First-principles data

The point defect Al(Ga)^{0} (site 2 of 3) in ordered Ga0.75Al0.25N (space group R3m, rhombohedral) (32-atom cell, from the pure elements) was studied in DFT-r2SCAN, where its formation enthalpy equals -1.9 eV.